We ran r2SCAN+rVV10 on Nb3N2 [P6322] and found that its work of adhesion to GaN(10−10) by r2SCAN+rVV10 is 3.30 J/m², its energy of the interface with GaN(10−10) by r2SCAN+rVV10 is 1.72 J/m² and its wetting ratio with GaN(10−10) by r2SCAN+rVV10 is 0.56.